DFT results

According to scalar-relativistic LDA, an isolated neutral Cu–W atom pair (lowest electronic state found, classical scattering by the repulsive part of the potential, by centre-of-mass energy) (remark: not checked against measurements) has a momentum-transfer cross section (at 100 eV) of 4.12 Å², a momentum-transfer cross section (at 300 eV) of 2.70 Å², a momentum-transfer cross section (at 1000 eV) of 1.58 Å² and a momentum-transfer cross section (at 3000 eV) of 0.893 Å².
At the scalar-relativistic ωB97M-V level, an isolated neutral Se–I atom pair (lowest electronic state found, classical scattering by the repulsive part of the potential, by centre-of-mass energy) (remark: not checked against measurements) shows a momentum-transfer cross section (at 100 eV) of 5.20 Å², a momentum-transfer cross section (at 300 eV) of 3.22 Å², a momentum-transfer cross section (at 1000 eV) of 1.77 Å² and a momentum-transfer cross section (at 3000 eV) of 0.924 Å².
According to scalar-relativistic r2SCAN, an isolated pair of neutral V and Se atoms (lowest electronic state found, classical scattering by the repulsive part of the potential, by centre-of-mass energy) (remark: not checked against measurements) has a momentum-transfer cross section (at 100 eV) of 3.84 Å², a momentum-transfer cross section (at 300 eV) of 2.35 Å², a momentum-transfer cross section (at 1000 eV) of 1.19 Å² and a momentum-transfer cross section (at 3000 eV) of 0.593 Å².
According to scalar-relativistic CCSD(T), an isolated neutral He–Lu atom pair (lowest electronic state found, classical scattering by the repulsive part of the potential, by centre-of-mass energy) (remark: not checked against measurements; less sure, as one determinant describes the pair poorly) has a momentum-transfer cross section (at 100 eV) of 1.72 Å², a momentum-transfer cross section (at 300 eV) of 0.877 Å², a momentum-transfer cross section (at 1000 eV) of 0.377 Å² and a momentum-transfer cross section (at 3000 eV) of 0.153 Å².
At the scalar-relativistic CCSD(T) level, an isolated neutral N–Br atom pair (lowest electronic state found, classical scattering by the repulsive part of the potential, by centre-of-mass energy) (remark: not checked against measurements) shows a momentum-transfer cross section (at 100 eV) of 2.52 Å² and a momentum-transfer cross section (at 300 eV) of 1.47 Å².
According to scalar-relativistic ωB97M-V, an isolated neutral Ca–Cs atom pair (lowest electronic state found, classical scattering by the repulsive part of the potential, by centre-of-mass energy) (remark: not checked against measurements) has a momentum-transfer cross section (at 100 eV) of 5.29 Å², a momentum-transfer cross section (at 300 eV) of 3.05 Å², a momentum-transfer cross section (at 1000 eV) of 1.49 Å² and a momentum-transfer cross section (at 3000 eV) of 0.738 Å².
At the scalar-relativistic MP2 level, an isolated neutral Nb–Sb atom pair (lowest electronic state found, classical scattering by the repulsive part of the potential, by centre-of-mass energy) (remark: not checked against measurements; less sure, as one determinant describes the pair poorly) shows a momentum-transfer cross section (at 100 eV) of 5.45 Å², a momentum-transfer cross section (at 300 eV) of 3.40 Å², a momentum-transfer cross section (at 1000 eV) of 1.88 Å² and a momentum-transfer cross section (at 3000 eV) of 1.02 Å².
At the scalar-relativistic CCSD(T) level, an isolated neutral Sb–Ir atom pair (lowest electronic state found, classical scattering by the repulsive part of the potential, by centre-of-mass energy) (remark: not checked against measurements) shows a momentum-transfer cross section (at 100 eV) of 5.69 Å² and a momentum-transfer cross section (at 300 eV) of 3.77 Å².